{"formula": "HfNaS2", "sg": "No. 166", "xc": "r²SCANh", "net spin moment [μB per atom]": 0.0}